Computed values

Q: What does LAK + Boltzmann transport with a constant mean free path give for Li₅Sn₂ [R3̄m] (structure optimized with r2SCAN) (remark: the same calculation in r2SCAN missed its lab check)?
A: The apparent carrier concentration from the magnitude of the mean Hall coefficient at 295 K is 2.41 ×10²² cm⁻³ and the carrier Hall mobility normalised to a mean free path of 1 nm at 295 K is 1.05 cm² V⁻¹ s⁻¹.